DFT results

iridium(VI) oxide(11-20) in R-3c, 4.8 Å film / MACE-MPA-0 (machine-learned potential) / surface energy 0.57 J/m^2
BaGa3Al4 in P4/mmm / r²SCAN / a-axis lattice constant 4.580 Å / c 8.011 Å
CsLi2BaBr5 in P4/mmm, sulfur on the bromine site (6-fold site), 1 in 20 / DD-r²SCANH / calculated energy separation between the highest filled and lowest empty states 3.845 eV / total magnetization of the cell 1 Bohr magnetons / largest local magnetic moment (spin contribution) 0.522 Bohr magnetons
Mg2Y2Cu in C2/c, neutral copper antisite on the yttrium site, 30-atom cell / AM05 / electronic density of states near the Fermi level (within about 0.4 eV) 0.851 states/eV per atom
La2Au4Ga3Si in C222, cadmium on the gold site (site 1 of 3), 1 in 12 / r²SCAN / a-axis lattice constant 6.302 Å / lattice parameter b 6.310 Å / c 10.40 Å / average nearest-neighbor distance at the 4-coordinate dopant site 2.714 Å / relative change in volume per atom 0.507 %
Ag3InSn2(010) in Cmcm, 4.3 Å film / LDA (remark: doubtful: it includes the strain energy of another functional's geometry) / surface energy 0.79 J/m^2
Pb4SnS5 in C2/m / HSE06 / E_f -0.52 eV atom⁻¹
MnNiCu2(100) in I4/mmm, 5.3 Å film / HSE06 (remark: doubtful: it includes the strain energy of another functional's geometry) / surface energy 1.49 J/m^2